Computed values

Compound, Symmetry, Case, Method, Remark, Result
Zr3RuW2Si3, -, "(010) film, about 12 Å thick ({10-10} on the underlying hexagonal axes), with Pt for the outermost Si", HSE06, -, theoretical band gap 0.00 eV
Ga3AlP2As2, R3m, "(11-20) surface, 7.9 Å film", r2SCAN, -, ionization potential 5.51 eV
Co2Ta5NbS12, P321, -, RPBE, doubtful: it includes the strain energy of another functional's geometry, energy of mixing from CoTa3S6 and CoNb3S6 in the P6322 structure -1.084 meV/atom
SbAs, R3m, -, MACE-MPA-0 (machine-learned potential), -, formation energy -0.02 eV per atom
In2AlP2Sb, Imm2, "(010) facet, film 4.3 angstroms in thickness", PBE, -, electron affinity 3.63 eV
Y3Ga2InN6, Cm, -, PBE, -, mean electron effective mass 0.18 electron masses
Bi2InSbS2Te4, Pm, -, PBE+D3(BJ), -, formation energy -0.31 eV per atom
In4TeSeS2, Cm, -, PBE+D3(BJ), -, volume 29.5 Å³ per atom